Crystal  Space group  Case  Method  Remark  Result
MoSiO₄  Cmmm, #65  keeping the MoGeO₄ lattice  PBE  -  D(E) averaged from about 0.4 eV below to about 0.4 eV above E_F 0.299 states/eV per atom; largest local magnetic moment (spin contribution) 1.086 μB
C14 Laves phase NbFe2  P63/mmc  +2.25% shear strain between [0001] and [1-100]  PBEsol  -  D(E) averaged from about 0.4 eV below to about 0.4 eV above E_F 1.405 states/eV per atom; spin polarization near E_F -5.70 %; largest local magnetic moment (spin contribution) 1.353 μB
AuCu₃O₈  Amm2, #38  8 GPa  LDA (VWN)  -  D(E) averaged from about 0.4 eV below to about 0.4 eV above E_F 0.587 states/eV per atom
TaSiC₂  P3m1, #156  -  rev-vdW-DF2  -  D(E) averaged from about 0.4 eV below to about 0.4 eV above E_F 0.213 states/eV per atom
PdAu  P4/nmm, #129  -  WC  doubtful: the average over energy may be far from the value at the Fermi level itself, and can even change the other way  D(E) averaged from about 0.4 eV below to about 0.4 eV above E_F 0.773 states/eV per atom
Pd2Ni6Ge7Si  Pm  +1% biaxial strain in the (001) plane, other dimensions held  r²SCAN  -  D(E) averaged from about 0.4 eV below to about 0.4 eV above E_F 0.298 states/eV per atom; strain energy 2.683 meV per atom; direction-averaged in-plane stress σ_ip (positive for tension) 3.296 GPa
Ti₂CoNiGe₂  Pmn2₁, #31  +2.4% equibiaxial strain in (001)  r²SCAN  -  D(E) averaged from about 0.4 eV below to about 0.4 eV above E_F 0.689 states/eV per atom
MoAsI  Pnma, #62  4 GPa  r²SCAN+rVV10  -  D(E) averaged from about 0.4 eV below to about 0.4 eV above E_F 0.491 states/eV per atom